Simulation summary

[r²SCAN] TaVMo, (100) film, about 8 Å thick (on the ordered crystal's own axes): density of states within about 0.2 eV of the Fermi energy = 0.822 states/eV per atom
[vdW-DF2] K5AuP2 in R-3m, (11-20) surface, 11.1 Å film (remark: doubtful: it includes the strain energy of another functional's geometry): surface energy per unit area = 0.46 J/m²
[r²SCAN] PdAu7 intermetallic in Fm-3m: lattice constant a = 8.186 angstrom
[MACE-MPA-0 (machine-learned potential)] magnesium cadmium mercury sulfide (Mg2Cd2HgS5) in Cm: formation energy from the elements = -0.85 eV per atom